Computed values

We ran DFT-r2SCAN on Ru$_{3}$CrV$_{4}$ in Pmmm, orthorhombic and found that its calculated E$_{gap}$ is 0.00 eV. We ran r²SCAN+U on VK$_{2}$Br$_{2}$F$_{4}$ in Fmmm, orthorhombic and found that its m$_{h}$* along a is 4.6 m_0, its hole effective mass along the b axis is 5.3 m_0 and its effective mass of holes in the c direction is 45 m_0.